With vdW-DF-cx, we obtain for a Bi atom occupying a Se lattice site (site 1 of 4) in trigonal WMoS2Se2 [P3m1] (1 in 12) (remark: doubtful: it includes the strain energy of another functional's geometry) an energy of substitution of 2.23 eV. Calculations on a neutral Ge vacancy (site 1 of 3) in monoclinic SnGe3Se4 [Pm] (32-atom cell, from the pure elements) with vdW-DF-C09 (remark: doubtful: it includes the strain energy of another functional's geometry) yield a formation energy E_f of 1.67 eV. Calculations on a Se atom occupying a S lattice site (site 2 of 5) in a sheet of Hf2Zr3S10 (1 in 20) with DFT (PBE) yield a conduction band minimum below the vacuum level of 5.23 eV. With DFT (r2SCAN), we obtain for a neutral Cl vacancy (5-fold site) in Li6VCl8 Suzuki phase (30-atom cell) an average displacement of first-nearest-neighbor atoms away from the defect site of 0.024 angstrom and a greatest distance moved by any host atom of 0.167 angstrom. With DFT (PBEsol), we obtain for monoclinic HgZn3Te2Se2 [Cm] a formation enthalpy of -0.40 eV atom⁻¹. With DFT (PBE), we obtain for cubic Na3LiCl4 [P-43m] an atomic volume of 27.8 Å³/atom. Calculations on a neutral Al vacancy in ScInAlN3 [P3m1] (24-atom cell, from the pure elements) with DFT (PBE) (remark: doubtful: it includes the strain energy of another functional's geometry) yield a formation energy E_f of 7.15 eV. With DFT (LDA), we obtain for HfZrTi2Si8 [Cm] a N(E) within ~0.4 eV of EF of 0.273 states/eV per atom. With DFT (PBE), we obtain for a neutral Ge vacancy (next to 1 Ge and 3 Si) in Ge3Si5 [Cm] (32-atom cell, Ge-rich) (remark: doubtful: it includes the strain energy of another functional's geometry) a formation energy E_f of 2.37 eV. Calculations on rhombohedral Ga5N2P2As [R3m] with DFT (LDA) yield a N(E) within ~0.2 eV of EF of 0.061 states/eV per atom. With DFT (LDA), we obtain for a (10-10) film of AlAs (about 14 Å thick, with N for the outermost As) a conduction band minimum below the vacuum level of 4.00 eV. With DFT (PBE), we obtain for theta-TaN(11-20) surface (7.3 Å film) a N(E) within ~0.2 eV of EF of 0.524 states/eV per atom.